First-principles data

crystal & space group & functional & remark & volume per atom [A^3/atom] \\
\hline
Co6Zn2CdSi3 & No. 65 & r2SCAN & - & 11.4 \\
RaSb2O6 & No. 12 & PBEsol & doubtful: the cell isn't fully relaxed & 16.4 \\
Hf2Co4Ga3 & No. 12 & PBEsol & - & 13.6 \\
Ti6Al2C & Fm-3m & PBEsol & - & 15.1 \\
Ga7N3Sb3As & No. 1 & r2SCAN & - & 19.0 \\
BaAlAs2O8 & No. 164 & HSE06 & - & 14.9 \\
ordered Hf0.2Zr0.8C & No. 139 & PBEsol & - & 12.6 \\
TaCoGe & No. 62 & PBEsol & - & 13.6 \\
Cu2In2Sb & No. 12 & PET-MAD-S 1.6 (machine-learned potential) & - & 20.7 \\
Mg2Rh4AlSi & P4/mmm & HSE06 & - & 13.3 \\
Pt5PdCo5Ni & Cm & PET-OMat-S (machine-learned potential) & - & 13.4 \\
Ba2LaFeO6 & No. 225 & r2SCAN & not the ground state & 14.8 \\
Ir2Co5 & No. 166 & MACE-MPA-0 (machine-learned potential) & - & 12.3 \\
FeCo4Sb4 & No. 87 & SevenNet-l3i5 (machine-learned potential) & - & 17.0 \\
Ni5Si & No. 189 & r2SCAN & - & 10.4 \\
CuAg3Hg2Sn2S4Se4 & No. 1 & GAM & - & 28.0 \\
GeSb2Te4 & No. 160 & r2SCAN+rVV10 & - & 31.3 \\
K2ICl & P4/mmm & r2SCAN & - & 38.7 \\
YBiO2Se & No. 63 & r2SCAN+rVV10 & - & 17.7 \\
Y4Po3Te & No. 221 & PET-MAD-S 1.6 (machine-learned potential) & - & 31.0 \\
Co11Pb3Si2 & No. 123 & LDA & - & 12.1 \\
SrScCuSeTe2 & No. 63 & r2SCAN+D3(BJ)-ATM+SOC & - & 25.5 \\
InGaZnO4 & R3m & SevenNet-l3i5 (machine-learned potential) & - & 12.2 \\
La8IrRuZn6 & Cmmm & r2SCAN & - & 25.3 \\